LaPbAlTiO6 (P4_2/mmc, no. 131), ε_biax = -3% in the (001) plane | PBEsol | atomic volume 11.0 Å^3/atom